Simulation summary

CCSD(T)//ωB97X-D3(BJ) run on the gas-phase dissociation CBrI2 → CI2 + Br (remark: not checked against measurements) finished: bond dissociation energy (BDE) at 0 K = 2.36 eV
r²SCAN run on P at the Σ9 (221)[1-10] symmetric tilt grain boundary in fcc Ir, substituting for Ir 3.2 Å from the boundary plane, one solute atom per 0.89 nm² (remark: this method missed its lab check) finished: segregation energy ΔE_seg from a bulk Ir substitutional site (negative if bound) = -0.59 eV
r²SCAN run on tetragonal HfO2:In,Ta (P42/nmc, 12.5% In and 12.5% Ta relative to all cations), fully relaxed, single Hf24In4Ta4O64 SQS (remark: not checked against measurements; the tetragonal cell is distorted, and is tetragonal only on average) finished: shortest axis of the pseudocubic unit cell = 5.066 Å, second-longest pseudocubic lattice parameter = 5.074 Å, largest of the three pseudocubic cell lengths = 5.275 Å
r2SCAN+rVV10//rev-vdW-DF2 run on Al(CH2CHCH2)Cl2(a) → AlCl2(a) + CH2CHCH2(a), NiAl(110), Al/Ni termination (remark: this method puts whole depositions too far uphill) finished: reaction energy at infinite separation of the adsorbed species = 0.04 eV
r2SCAN+rVV10 run on PF5 adsorbed on the hydroxylated α-Al2O3 (0001) surface (15.3 bridging OH nm⁻²), coverage 0.73 per nm², reacted: split into POHF4 (with OH from the surface, unbound) and F (on Al), 1 P-F bond opened (remark: not checked against measurements; other products may be lower) finished: energy change on reactive adsorption of the gas-phase molecule (negative if exothermic) = -1.75 eV
a mean-field microkinetic model on r2SCAN+rVV10//rev-vdW-DF2 (worse than guessing on published processes) run on thermal atomic layer deposition of molybdenum on Mo(110) from Mo(ethylbenzene)2 with H2 as the co-reactant, doses: 10 Pa for 2 s then 100 Pa for 10 s, with 5 s purges, PhEt: ethylbenzene (remark: this model missed its lab check; the model has no sink for the precursor's carbon, so any that stays limits growth; no growth of Mo, with solid MoC favoured; that may be false, as this functional puts deposition too far uphill) finished: net Mo growth per cycle at 100 °C = 0.00 atoms/nm², net Mo growth per cycle at 200 °C = 0.00 atoms/nm², net Mo growth per cycle at 300 °C = 0.00 atoms/nm², net Mo growth per cycle at 400 °C = 0.013 atoms/nm²
HSE06 ΔSCF on r2SCAN+rVV10 geometries run on amorphous SiO2 with 4.1 Si-CH3 groups/nm², Cl atom (bonded to Ta; Cl-Ta 2.25 Å) of intact adsorbed TaCl5, 0.69 nm⁻² coverage (remark: its lab check passed, but had no case like this; one small patch, and a learned potential made the glass) finished: Cl 2p3/2 binding energy (referenced to the vacuum level of the adsorbate-free surface, calibrated to one measured line) = 204.94 eV
r2SCAN+rVV10 run on a free-standing (010) film of 10 cation layers cut from β (C2/m) Ga2O3, indexed on a 12.2 × 3.0 × 5.8 Å cell, with 3 × (O replaced by 2 F) on each face per 69 Å² cell (remark: not checked against measurements) finished: average bond distance of surface fluorine coordinated by 1 cation = 1.76 Å, average partial charge (Bader) on surface F attached to 1 cation = -0.72 e, mean bond distance from surface F to its 2 nearest-neighbor cations = 1.92 Å, mean Bader charge of 2-coordinate fluorine at the surface = -0.74 e, mean bond distance from surface O to its 2 nearest-neighbor cations = 1.81 Å, mean Bader charge of 2-coordinate oxygen at the surface = -1.19 e
r2SCAN+rVV10 with PBEsol's Born charges and ε∞ run on rutile TiO2 with 2 Al_Ti and 1 V_O per 8-f.u. cell, lowest-energy configuration found, (110) film epitaxially strained to SnO2, space group P1, ideal rutile axes with a ≤ b, single domain at 0 K and constant strain (remark: this method missed its lab check; the cell is polar, so this may be a frozen ferroelectric's response; r2SCAN+rVV10 missed a lab check of how strain shifts anatase's soft mode; undoped rutile TiO2 comes out much too soft) finished: through-thickness polarization induced by a 1 MV/cm field (polarity with the stronger response) = 4.58 μC/cm², volumetric energy storage density (ESD) at 1 MV/cm across the film thickness in the softer bias polarity = 2.22 J/cm³
ωB97M-V/SMD//B3LYP-D4 run on aqueous cleavage of the Y-O bond of Y(OH)2(H2O)-OSi(OH)3 (a cluster model of a silicate of Y) by water, neat H₂O, hydrolytic route, 3 added explicit H₂O (remark: this method missed its lab check; the metal has fewer neighbors than in many solids, so may react far more easily than its film; the metal may hold too few waters; ωB97M-V's barriers on metals are below measured ones; forms with a further bridge, which can be much lower, were left out) finished: electronic part (gas phase) of the Gibbs activation barrier at 25 °C = 68.5 kJ/mol, continuum solvation contribution to ΔG‡ at 25 °C = -28.8 kJ/mol, zero-point energy contribution to the Gibbs free energy of activation at 25 °C = 2.7 kJ/mol, thermal enthalpy contribution to the Gibbs free energy of activation at 25 °C = -5.5 kJ/mol, entropic contribution (−TΔS‡) to the Gibbs free energy of activation at 25 °C = 11.6 kJ/mol
transition-state theory on optB88-vdW//r2SCAN+rVV10 run on amorphous InGaZnO4 surface with an OH density of 6.9 nm⁻², reaction Mo(CO)6 → Mo(CO)5* + CO, surface cell area 1.16 nm², p = 10 Pa (remark: r2SCAN+rVV10 missed its lab check on sticking probabilities; one patch of a glass that a learned potential made; the slab has a lower form) finished: log10 of the net turnover frequency in s⁻¹ at 150 °C, neglecting competing reactions = -3.7, log10 of the net turnover frequency in s⁻¹ at 250 °C, neglecting competing reactions = -3.1, log10 of the net turnover frequency in s⁻¹ at 350 °C, neglecting competing reactions = -2.6, log10 of the net turnover frequency in s⁻¹ at 450 °C, neglecting competing reactions = -2.2
r2SCAN+rVV10 run on bare Ru(0001), reaction HfCp(NMe2)3 → C11H22HfN3* + H* (by C-H scission; HfCp(NMe2)3 = (cyclopentadienyl)tris(dimethylamido)hafnium) at a full inhibitor layer of butylphosphonic acid (bound by BuPO3H2 → PC4H10O3* + ½ H2; 5.7 per nm²), 1.57 nm² cell (remark: not checked against measurements; a surface atom is drawn up, over an unknown barrier; from a constrained structure, not a true saddle; the reference layer relaxed to a lower form) finished: apparent activation energy relative to the separated reactants = 7.97 eV, ETS − EIS, with the adsorbed state as initial state (IS) = 8.61 eV, change in transition-state energy due to the inhibitor (inhibited − uninhibited, most favorable site on each) = 11.02 eV
PBE0-D3(BJ) on r2SCAN+rVV10 geometries run on porous OSG (SiCOH) with CH3/Si = 2/3 (Si27C18O45H54 cell), reaction Si-CH3 + H2O → Si-OH + CH4 of one molecule with one Si-CH3 bond, attack at the Si of one SiO3C1 unit, 1.83 Å bond picked for low saddle-point energy, leaving C attached to 3 H and 1 Si at 110°, 110° and 112° to this bond (remark: barely checked against measurements; the glass is a bond-switching model; probably about 0.2 eV too low, to judge by coupled cluster on molecules) finished: TS energy (relative to the isolated molecule and bare glass) = 1.76 eV, energy barrier relative to the most stable pre-reaction complex at the bond = 2.09 eV
r2SCAN+rVV10 run on free-standing SnO2 in the rutile structure (P42/mnm, (100) slab, thickness = 6 cation layers), 2×1 supercell, 2 × (NH substituted for O) per 30 Å² cell on each surface (remark: not checked against measurements; sensitive to the arrangement of H) finished: average bond length of 3-fold coordinated O at the surface with the lower vacuum level = 2.06 Å, average Bader charge of O bonded to 3 cations at the surface with the lower vacuum level = -1.30 e
HSE06 run on substitutional N at the O site in a-InGaZnO with In:Ga:Zn = 1:4:1, O site with initial bond lengths O–Zn = 1.96 and 1.98 Å, O–Ga = 2.02 Å, O–In = 2.17 Å (remark: a learned potential made the glass; not checked against measurements, and a related check on crystals missed; a single hole may be bound too weakly; one site in one model; includes a lasting rearrangement of the glass) finished: donor ionization energy (0/+1) = 0.60 eV, E(0/+1) - E_VBM = 2.39 eV
ωB97M-V//ωB97X-D3(BJ) run on the gas-phase ligand exchange Ir(EtCp)(chd) + AlH3 → IrH(chd) + AlH2(EtCp), chd: 1,3-cyclohexadiene (remark: not checked against measurements) finished: ΔH_rxn at 298 K = 164.4 kJ/mol, reaction Gibbs free energy (T = 100 °C, p = 1 bar) = 144.9 kJ/mol, reaction Gibbs free energy (T = 200 °C, p = 1 bar) = 139.0 kJ/mol, reaction Gibbs free energy (T = 300 °C, p = 1 bar) = 133.1 kJ/mol, reaction Gibbs free energy (T = 400 °C, p = 1 bar) = 127.1 kJ/mol